Compound  Case  Theory  Remark  C_Q(¹⁷O) [MHz]
amorphous InGaZnO4  O atom (bonded to 3 In and 1 Zn at 2.06 to 2.20 Å), defect-free, quenched sample 3  r²SCAN with semicore states  such values missed their lab check; a learned potential made the glass  1.97